Calculated properties

compound & space group & functional & result \\
\hline
2H-tin disulfide & P-3m1, #164 & AMSET without the carriers' screening of phonons (r²SCAN's bands fitted to HSE06's, with spin-orbit coupling) & p-type Seebeck coefficient S (10¹⁹ cm⁻³, 600 K, AMSET) 485 uV/K; hole POP scattering rate at 600 K (undoped crystal) 255.4 per ps; fraction of hole scattering due to polar phonons in the pure crystal at 600 K 82 % \\
ordered Ge0.125Si0.875 & P-43m, #215 & AMSET without the carriers' screening of phonons (r²SCAN's bands fitted to HSE06's, with spin-orbit coupling) & p-type Seebeck coefficient S (10¹⁹ cm⁻³, 600 K, AMSET) 425 uV/K; hole POP scattering rate at 600 K (undoped crystal) 0 per ps; fraction of hole scattering due to polar phonons in the pure crystal at 600 K 0.00 %; AMSET electrical conductivity at 600 K for a hole concentration of 10¹⁹ cm⁻³ 326 S/cm \\
Ag2CdGeTe4 & I-4 & AMSET without the carriers' screening of phonons (r²SCAN's bands fitted to HSE06's, with spin-orbit coupling) & p-type Seebeck coefficient S (10¹⁹ cm⁻³, 600 K, AMSET) 358 uV/K; hole POP scattering rate at 600 K (undoped crystal) 47.8 per ps; fraction of hole scattering due to polar phonons in the pure crystal at 600 K 86 %; AMSET electrical conductivity at 600 K for a hole concentration of 10¹⁹ cm⁻³ 78 S/cm \\
ordered GaSe0.75S0.25 & P6_3mc, #186 & AMSET without the carriers' screening of phonons (r²SCAN's bands fitted to HSE06's, with spin-orbit coupling) & p-type Seebeck coefficient S (10¹⁹ cm⁻³, 600 K, AMSET) 354 uV/K; hole POP scattering rate at 600 K (undoped crystal) 110.2 per ps \\